Q: What does r2SCAN meta-GGA give for the Ca 2p core level of orthorhombic CaVO3 [Pnma] (reference: calcium, in space group 225)?
A: The binding energy with respect to E_F is 345.30 eV, the core-level ΔE_b is -0.90 eV, the core-level shift in the initial-state approximation is -2.73 eV and the screening contribution to ΔE_B is 1.83 eV.